At the PET-OMat-S (machine-learned potential) level, NiPtF6 [R-3, No. 148] (remark: doubtful: the cell and its end members may not have kept one structure) shows an E_mix (ref. PtF3 and NiF3, both R-3c) of -285.4 meV atom⁻¹.